{"compound": "amorphous gallium zinc oxide with an atomic Ga:Zn ratio of 5:1", "system": "Ga atom (with a share of the trapped electrons; neighbours O at 1.86, 1.89 and 1.96 Å; nearest metal Ga at 2.49 Å; 1.52 Å from the defect) at an O vacancy (charge 0; the missing O was bonded to 3 Ga; nearest metals Ga at 1.5 Å, Ga at 1.7 Å, Ga at 2.4 Å, Ga at 3.1 Å and Ga at 3.4 Å)", "method": "LAK ΔSCF on r2SCAN geometries", "remark": "not checked against measurements; a learned potential made the glass", "core-level Ga 2p binding-energy shift (relative to its element's mean in the defect-free film) [eV]": -0.42}